r²SCAN run on VCo3Ni4 in I4/mmm, (100) surface, 3.4 Å film (remark: doubtful) finished: electron work function = 4.58 eV
GAM run on Sb2AsS2, neutral S_Sb (3-fold site) in a sheet, 30-atom simulation cell finished: electron work function = 4.64 eV